r²SCAN gives CoSi on Si(111), with segregated Te an interface energy of 1.77 J/m².
r²SCAN gives a ScPt₃ contact to Ga₂AsP(001) an interface energy of 0.38 J/m².